First-principles data

formula  space group  functional  formation energy [eV per atom]
CrMoSi4C6  P3m1  MACE-MPA-0 (machine-learned potential)  0.05
YGa4BN6  P3m1  SevenNet-l3i5 (machine-learned potential)  -0.47
Ta4Ni3  P6/mmm, hexagonal  HSE06  -0.14
Rb3As  Fm-3m, cubic  MS0  -0.27
GaAl6Sb7  I-4m2, tetragonal  LDA  -0.13
MgYScAu2  I-4m2, tetragonal  r²SCAN  -0.67
CaZn3Al4  P4/mmm  GGA-PBEsol  -0.17
Cu2CoI4  I-42m  GGA-PBEsol  -0.25